DFT (PBEsol) gives Sc2Rh6B (Fm-3m) a K_0 of 221 GPa. hybrid DFT (HSE06) predicts that trigonal SnCdTeO6 (P312) (at the lattice parameters of CdGeTeO6) (remark: without LO-TO splitting) has a highest phonon wavenumber at q = 0 (without LO–TO splitting) of 761 cm^-1. MACE-MPA-0 (machine-learned potential) gives rhombohedral ordered Cd0.6Zn0.4S0.8Se0.2 (R3m) (-1% [11-20] uniaxial strain) (remark: without LO-TO splitting) a highest phonon wavenumber at q = 0 (without LO–TO splitting) of 307 cm^-1. DFT (PBEsol) gives tetragonal BaCsP (P4/nmm) a hole conductivity effective mass (directional harmonic mean) of 1.091 m0, a G_VRH of 7.85 GPa, a polycrystalline Young's modulus (Hill) of 20.77 GPa, an elastic stiffness coefficient c11 of 30.63 GPa and an elastic stiffness coefficient c12 of 20.01 GPa. DFT (r2SCAN) predicts that monoclinic Ga2MgS2Te2 (C2) (remark: doubtful) has a hole conductivity effective mass (directional harmonic mean) of 0.370 m0. DFT (r2SCAN) gives triclinic ordered ZnSn0.75Ge0.25N2 (P1) (under 5 GPa pressure) (remark: without LO-TO splitting) a highest phonon wavenumber at q = 0 (without LO–TO splitting) of 732 cm^-1. r2SCAN+SOC gives monoclinic WZr5 (C2/m) an average volume per atom of 21.9 Å³/atom. hybrid DFT (HSE06) gives hexagonal Ga2PdPtTi2 (P-6m2) (under 16 GPa pressure) an average volume per atom of 13.9 Å³/atom. RS-DDH gives orthorhombic ordered Cd0.4Zn0.6S0.4Se0.6 (Imm2) (+1.5% (001) biaxial strain) a computed band gap of 2.12 eV. DFT (r2SCAN) gives tetragonal germanium carbide (GeC) (P4_2/mnm) (at the lattice parameters of SiC) an average nearest-neighbor distance of 1.851 Å and a Ge-site bond length averaged over the 4 nearest neighbours of 1.883 Å. PET-MAD-S 1.6+D3(BJ) (machine-learned potential) gives trigonal Ga5InP3Sb3 (P3m1) (under 3 GPa pressure) (remark: without LO-TO splitting) a highest phonon wavenumber at q = 0 (without LO–TO splitting) of 387 cm^-1. DFT (PBEsol) gives tetragonal ordered Cs0.5K0.5NaTe (P4mm) an enthalpy of formation of -0.99 eV/atom.